Simulation summary

bixbyite In2O3 [Ia-3], V migration by the interstitial mechanism, path: the lowest for long-range travel, charge +3 by DFT-PBEsol (remark: the supercell may bias an open shell's anisotropy; a doubtful electronic state; not checked against measurements) → slope of the migration barrier with tensile biaxial strain in the (001) plane (minimum over orientations) -170 meV/%, slope of the migration barrier with tensile biaxial strain in the (001) plane (maximum over orientations) 77 meV/%, slope of the migration barrier with tensile strain under uniaxial stress along [110] (minimum over orientations) -91 meV/%, slope of the migration barrier with tensile strain under uniaxial stress along [110] (maximum over orientations) 109 meV/%
sinoite (disilicon dinitride oxide), Co hopping between interstitial positions, path: the lowest for long-range travel along one line, charge +1 by DFT-PBEsol (remark: a rival form or path lies close; the supercell may bias an open shell's anisotropy; not checked against measurements) → slope of the migration barrier with tensile biaxial strain in the (001) plane -112 meV/%, slope of the migration barrier with tensile strain under uniaxial stress along [100] -16 meV/%